First-principles data

Q: What does r²SCAN+D4 give for Si₂I₃Br₂ (space group P-1)?
A: The computed band gap is 2.5 eV.

Task: estimate the r2SCAN result for FeAl3O6 (space group Cm).
Answer: formation energy -2.8 eV/atom

Q: What does QSGW with the vertex give for Cs₂N₃Br (space group I4/mmm)?
A: The band gap by QSGW with the vertex is 7.45 eV and the least direct gap by QSGW with the vertex is 7.45 eV.

Q: What does PBE give for LiCrC₂N₄ (space group Pnnm)?
A: The net magnetic moment is 0.0 μB/atom.